non-polar orthorhombic HfO2 (space group Pbcn) doped with 6.25 cat.% Ba and charge-balanced by oxygen vacancies on 3.12% of oxygen sites (clamped to the polar phase's (111) plane at +2% biaxial strain, in its own lowest orientation, one quasi-random Hf30Ba2O62 cell) was studied in r²SCAN+rVV10, where its average Bader charge per Ba atom equals 1.56 e, its average Bader charge per Hf atom equals 2.72 e and its average Bader charge per O atom equals -1.36 e.
Within DFT-r2SCAN, an O atom (neighbours Ga at 1.81 Å (which has 4 O), Ga at 1.88 Å (5 O), In at 2.10 Å (6 O); 3.44 Å from the defect) at an O vacancy (charge 0; the missing O was bonded to 3 In and 1 Ga; nearest metals In at 1.9 Å, In at 2.1 Å, In at 2.4 Å, Ga at 2.4 Å and Ga at 3.7 Å) in amorphous 3:2:1 indium-gallium-zinc oxide (remark: not checked against measurements; a learned potential made the glass; it may ionize in a larger cell; with the core hole its sign may differ) is found to have an initial-state ΔBE(O 1s) vs. the O mean in the defect-free film of -1.05 eV and a change in the atom's initial-state O 1s binding energy on introducing the defect of -0.46 eV.
Within HSE06 on r²SCAN geometries, an O atom (bonded to 3 In and 1 Zn at 1.94 to 2.55 Å) in non-crystalline In-Zn oxide of metal composition In:Zn = 1:5 (defect-free, quenched sample 3) (remark: such values missed their lab check; a learned potential made the glass) is found to have a ¹⁷O QCC (C_Q) of 3.32 MHz.
the reaction CH4* → CH3* + H* on Al-terminated γ-TiAl(110) precovered with 4.4 Al(CH3) per nm² (1.37 nm² cell) was studied in optB88-vdW//rev-vdW-DF2 (remark: not checked against measurements), where its ΔE of reaction with adsorbates at infinite separation equals 0.59 eV.
Within dielectric-dependent r²SCAN hybrid on r²SCAN geometries, Se on N's site at the threading screw (c-type) dislocation in AlN (P63mc) (Burgers vector [0001], line along [0001], lowest core structure found, one defect per 10.0 Å of line) (remark: the same calculation in r2SCAN missed its lab check in Si) is found to have a defect–dislocation binding energy for q = +1, positive for attraction of 4.28 eV.
Within ωB97M-V/SMD//B3LYP-D4, the aqueous oxidation of the Ge-H bond of GeH(GeH3)(OH)-H (a cluster model of germanium) by H2O2 (3 further explicit waters, etchant at 1 mol/L, an alternative to the lowest path found, one-step oxidation) (remark: this method missed its lab check; probably too high, as this functional overestimates saddles with a long O-O bond; ωB97M-V's barriers for Ge and SiGe are far above those from measured etch rates) is found to have a free energy of activation ΔG_act (25 °C, max. rise from reactants or any prior minimum) of 159.7 kJ/mol.
The etch step (*Ge)GeCl3 → *GeCl + GeCl2(g) (GeCl2 leaving; once the site has reacted with 2 HCl) on Si0.5Ge0.5(100)-(2×1), with one Cl on each dimer atom (at the Ge that starts bonded to Cl at 2.15, Cl at 2.15, Cl at 2.16 and Ge at 2.49 Å, whose 2.15 Å bond breaks, whose 2.49 Å bond breaks, 1.22 nm² cell) was studied in r²SCAN+rVV10 (remark: includes the strain of a crowded layer; may include the relief of strain in an etched pit; one random arrangement of the alloy), where its final-state length of the newly formed Ge–Cl bond equals 2.21 Å.
An O atom (bonded to C and Si, and to Ru of the surface; one of 2 alike) of intact adsorbed (3-aminopropyl)triethoxysilane on 0.25 ML O(hcp)/Ru(0001)-(2×2) (coverage 0.57 per nm²) was studied in PBEsol ΔSCF on r²SCAN+rVV10 geometries (remark: not checked against measurements), where its core-level O 1s binding-energy shift (relative to O bonded to C and Si in gaseous APTES, after adding the adsorbate-free surface's work function) equals 0.25 eV.
Nb substituting for one Rh atom at a depth of 4.0 Å in Rh(110) was studied in rev-vdW-DF2, where its Nb z-coordinate relative to the top atoms of the clean slab (positive towards vacuum) equals -3.89 Å, its Δr(Nb) relative to the lattice site equals 0.06 Å, its nearest Nb–Rh separation equals 2.67 Å, its Bader charge on Nb equals 1.41 e and its maximum host-atom displacement Δr_max equals 0.09 Å.
An O atom (bonded to 1 In and 2 Zn; 3.73 Å from the defect) at an O vacancy holding one H (charge +1; as H on metal; the missing O was bonded to 5 Zn; nearest metals Zn at 1.9 Å, Zn at 2.0 Å, Zn at 2.1 Å, Zn at 2.4 Å and Zn at 2.5 Å) in non-crystalline In-Zn oxide of metal composition In:Zn = 1:2 was studied in DFT-r2SCAN (remark: not checked against measurements; a learned potential made the glass; without the cell's charged background, about 0.2 eV higher per unit of positive charge; with the core hole its sign may differ), where its initial-state ΔBE(O 1s) vs. the O mean in the defect-free film equals -0.31 eV and its change in the atom's initial-state O 1s binding energy on introducing the defect equals 0.21 eV.
Within DFT-PBEsol, polar orthorhombic (Pca21) ZrO2 with Sr on 3.12% of the cation sites and Mo on 3.12% of the cation sites (stress-free, one quasi-random Zr30SrMoO64 cell, uniform polarization reversal with oxygen crossing the cation planes, through Pbcm) (remark: not checked against measurements) is found to have a transition-state energy for polarization switching, relative to the initial polar state of 126.7 meV per formula unit, a ΔE(reversed − initial), same dopant site occupancy of 0.8 meV per formula unit and a ½ΔP on switching, c-axis component of 67.4 μC cm⁻².
The band of the antisymmetric Ga-O stretch of OH bonded to Ga (one mode per cell) at the reacting site before the step Ga-O-H* + HfCl4 → Ga-O-HfCl3* + HCl (earlier: GaMe3 binds at O-H and loses Me as CH4, then H2O replaces the grafted group's Me with OH, releasing CH4 (twice)) on α-cristobalite SiO2(101) with 4.9 single silanols per nm² (1.6 nm² cell) was studied in DFT-PBEsol (remark: another conformer than in r2SCAN+rVV10), where its average bond length for the stretching mode equals 1.809 Å.
Within RPBE//rev-vdW-DF2, the reaction Ni(CH3N(CH3)CH2CHN(CH3)CH3)* → Ni* + CH3N(CH3)CH2CHN(CH3)CH3* on Ni(111) (remark: this method puts whole depositions too far uphill) is found to have a ΔE of reaction with adsorbates at infinite separation of 1.01 eV.
Within r²SCAN with a full core hole, an O atom (neighbours Ga at 1.89 Å (which has 5 O), Ga at 2.07 Å (5 O), In at 2.09 Å (5 O), In at 2.22 Å (6 O); 3.97 Å from the defect) at an O vacancy (charge +2; the missing O was bonded to 2 In and 1 Ga; nearest metals Ga at 2.1 Å, In at 2.4 Å, In at 2.7 Å, Ga at 3.0 Å and Ga at 3.4 Å) in amorphous In-Ga oxide (In:Ga = 1:2) (1 eV broadening, energy scale calibrated to ZnO's measured peak) (remark: such values missed their lab check; a learned potential made the glass) is found to have an O K-edge onset energy (σ = 0.25 Mb) of 531.96 eV, an O K-edge XAS intensity-weighted average energy (IWAE, 528–548 eV) of 539.17 eV, an oxygen K-edge absorption peak energy (1st of 3 peaks) of 534.6 eV, an O K-edge absorption peak energy (2nd of 3 peaks) of 539.7 eV and an E_peak (O K-edge absorption, peak 3 of 3) of 546.8 eV.
Within DFT-r2SCAN, a Ga atom (neighbours O at 1.81, 1.86, 1.86 and 1.87 Å; nearest metal Zn at 2.73 Å) in non-crystalline Ga-Zn oxide of metal composition Ga:Zn = 1:5 (defect-free, quenched sample 6) (remark: not checked against measurements; a learned potential made the glass) is found to have an initial-state ΔBE(Ga 1s) vs. the Ga mean in the defect-free film of 0.08 eV.
Within harmonic transition-state theory on RPBE//rev-vdW-DF2, the reaction CH3OH* → CH3* + OH* on Mo(110) precovered with 3.6 PF3 per nm² (1.12 nm² cell) is found to have a log10(k_1/s⁻¹), forward step, T = 200 °C of 2.4, a log10(k_1/s⁻¹), forward step, T = 300 °C of 4.5, a log10(k_1/s⁻¹), forward step, T = 400 °C of 5.9 and a common logarithm of the rate constant of the back reaction in s⁻¹ per site, at 300 °C and unit coverages of -12.4.
An In atom (bonded to 6 O; 3.87 Å from the defect) at an O vacancy with one H 2.9 Å away (charge -1; as H on metal; the missing O was bonded to 1 In and 2 Ga; the metals nearest to the vacant site are Ga at 1.4 Å, Ga at 1.6 Å, In at 2.2 Å, Ga at 2.8 Å and Ga at 3.5 Å) in amorphous 2:3:1 indium-gallium-zinc oxide was studied in DFT-r2SCAN (remark: such values missed their lab check, which had only other elements; a learned potential made the glass; metals trap two of the electrons, and in HSE06 such forms are almost never as stable as charge +1), where its quadrupole coupling constant C_Q of ¹¹⁵In equals 299 MHz and its EFG asymmetry parameter η equals 0.65.
Si on the Hf site neighboring Al incorporated on the Si sublattice in hafnon (hafnium silicate) (in its lowest form at each charge) was studied in DFT-HSE06 (remark: not checked against measurements), where its (2−/−) CTL above the VBM equals 5.56 eV, its rate of change with pressure of E_T − E_V for the (-1/-2) level equals 72 meV/GPa and its pressure coefficient of E_C − ε(-1/-2) equals -47 meV/GPa.
Within r²SCAN+rVV10, the etch step *GaF3 + *O + HF(g) + H2O(g) → *GaF3-F + *O-H + H2O(g) (HF splitting its H-F bond over GaF3 and O, with H2O as the proton's relay) on fluorinated β-Ga2O3(010) (2.9 nm⁻² terminal F, 8.7 nm⁻² bridging F) (1.37 nm² cell) (remark: the surface is metastable, as it has a lower form) is found to have a final-state length of the newly formed Ga–F bond of 1.75 Å and a final-state length of the newly formed O–H bond of 0.98 Å.
the aqueous Si(OSiH3)(OH)2-OSiH3 + HF2⁻ reaction (Si–O cleavage, SiO2 cluster model) (6 further explicit waters, etchant at 1 mol/L, associative path) was studied in ωB97M-V/C-PCM//B3LYP-D4 (remark: this method missed its lab check), where its free energy of activation ΔG_act (25 °C, max. rise from reactants or any prior minimum) equals 51.7 kJ/mol and its decadic logarithm of the Eyring–Polanyi rate per bond in s⁻¹ at 25 °C with etchant at 1 mol dm⁻³ equals 3.7.
Within DD-PBE0 on HSE06 geometries, interstitial Cr neighboring Ga at a substitutional site in silicon (charge 0, spin 5/2, about C3v symmetry, nucleus: Si with 4 Si at 2.35 to 2.36 Å, 4.55 Å from the atom with the most spin, mean of 3 alike) is found to have a spin density integrated over the atom's Voronoi cell of 0.010 electrons.
Within G0W0@ωB97X-D3(BJ)//ωB97X-D3(BJ), gaseous AsMe2(iPr) (name: isopropyldimethylarsine) is found to have an ionization energy of occupied level 1, counted from the highest, degenerate levels grouped of 8.6 eV, an ionization energy of occupied level 2, counted from the highest, degenerate levels grouped of 10.3 eV, an ionization energy of occupied level 3, counted from the highest, degenerate levels grouped of 11.0 eV, an ionization energy of occupied level 4, counted from the highest, degenerate levels grouped of 12.3 eV, an ionization energy of occupied level 5, counted from the highest, degenerate levels grouped of 13.6 eV and an ionization energy of occupied level 6, counted from the highest, degenerate levels grouped of 14.0 eV.
Interstitial Ag at the Cd core of the 30° Shockley partial in CdTe (F-43m) (Burgers vector 1/6⟨112⟩, line along ⟨110⟩, glide plane (111), core structure: glide set, unreconstructed, one defect per 18.5 Å of line) was studied in DFT-r2SCAN, where its nearest-neighbor distance of Ag in bulk, q = +1 equals 2.89 Å and its Löwdin charge of Ag in the bulk, charge state +1 equals 0.49 e.
Within DFT-r2SCAN, Ca incorporated on the Al sublattice neighboring C incorporated on the Al sublattice in α-alumina (#167) (charge -3, C1 symmetry, local vibrational mode: the only one found about its light atoms) (remark: its lab check passed, but had no case like this) is found to have a harmonic vibrational wavenumber of 1070 cm^-1, a harmonic frequency with ¹³C substituted for ¹²C at the defect C atom of 1047 cm^-1 and an ω_harm (¹⁶O→¹⁸O, one O at 1.41 Å from defect C) of 1050 cm^-1.
A Zn atom (bonded to 4 O; 3.61 Å from the defect) (the higher in shift of 2 such) at an O vacancy holding two H (charge 0; as two H on metals; the missing O was bonded to 2 Ga and 1 Zn; nearest metals Zn at 1.7 Å, Ga at 2.3 Å, Ga at 2.3 Å, Zn at 3.4 Å and Ga at 3.4 Å) in non-crystalline Ga-Zn oxide of metal composition Ga:Zn = 1:2 was studied in DFT-r2SCAN (remark: not checked against measurements; a learned potential made the glass; with the core hole its sign may differ), where its initial-state ΔBE(Zn 1s) vs. the Zn mean in the defect-free film equals -0.01 eV and its change in the atom's initial-state Zn 1s binding energy on introducing the defect equals -0.03 eV.
Within ωB97X-D3(BJ), the gas-phase reaction Hf(CH3O)2(OH)2 + H2O → Hf(CH3O)(OH)3 + CH3OH is found to have a singlet TS entropy relative to isolated reactants (T = 298 K, p = 1 bar) of -172.9 J/(mol K) and a ZPE(TS) − ΣZPE(isolated reactants) for the singlet path of 3.5 kJ/mol.
Within DFT-r2SCAN, Mg incorporated on the Hf sublattice in monoclinic hafnium oxide (#14) (charge +1, 1 unpaired electron) is found to have a d_NN(Mg–O) of 2.02 Å, a Mg–O distance to the 2nd nearest O atom of 2.03 Å, a d(Mg–O) for the 3rd nearest O atom of 2.03 Å, a 4th shortest Mg–O interatomic distance of 2.06 Å, a 5th shortest Mg–O interatomic distance of 2.15 Å and a 6th shortest Mg–O interatomic distance of 2.23 Å.
Within r²SCAN+rVV10, monoclinic (P21/c) ZrO2 with Al on 3.12% of the cation sites and Cl on 1.56% of the anion sites (stress-free, one quasi-random Zr31AlO63Cl cell) (remark: not checked against measurements) is found to have an average high-frequency dielectric constant ε_∞ of 4.85.
Co incorporated on the Ti sublattice in rutile titanium dioxide (#136) (net spin 3 μB at charge +2 and 2 μB at charge +1) was studied in DD-r²SCAN (remark: the same atoms are lower as another defect; one charge is never the lowest (negative U); the carrier changes its orbital on the way; depends on the cell's size; from an extrapolated curve; such barriers missed their lab check, and real ones can be far lower), where its ΔE_b for electron capture, q = +2 (classical, from potential energy curves along the configuration coordinate) equals 0.86 eV and its Marcus barrier for electron capture in charge state +2 equals 0.72 eV.
Within DD-PBE0 on HSE06 geometries, Mg at a substitutional site in germanium (at the measured lattice, charge -1, spin 1/2, about Cs symmetry) (remark: not fully relaxed; probably depends on the cell's size; sensitive to the k-mesh) is found to have a total spin-up minus spin-down population of the Ge atoms of 0.94 electrons and a total spin-up minus spin-down population of the Mg atoms of 0.06 electrons.
Within HSE06 on r²SCAN geometries, an In atom (bonded to 5 O; 3.63 Å from the defect) at an O vacancy holding one H (charge +1; as H on metal; the missing O was bonded to 4 In; nearest metals In at 2.1 Å, In at 2.3 Å, In at 2.5 Å, In at 2.6 Å and Ga at 3.3 Å) in amorphous 4:1:1 indium-gallium-zinc oxide (remark: such values missed their lab check, which had only other elements; a learned potential made the glass; the sign means little, as η is near 1) is found to have a quadrupole coupling constant C_Q of ¹¹⁵In of 214 MHz.
Within PBE0-D3(BJ)//ωB97X-D3(BJ), the gas-phase ion-pair formation e⁻ + Se(NEt2)(OH) → Se(NEt2)⁺ + OH⁻ + e⁻ (remark: not checked against measurements) is found to have a thermochemical threshold E_th(0 K) of 8.41 eV.